Calculated properties

compound  case  functional  NH2 group charge (Hirshfeld) [e]  q_min (Hirshfeld, one C atom without attached H) [e]  max. Hirshfeld charge per C atom bearing no H [e]  algebraically smallest Hirshfeld charge of an individual CH moiety [e]  highest net charge on an individual CH group from Hirshfeld population analysis [e]  F partial atomic charge (Hirshfeld) [e]
gaseous 4-FC6H4NH2  name: 4-fluoroaniline  ωB97X-D3(BJ)  0.04  0.03  0.05  -0.01  0.00  -0.10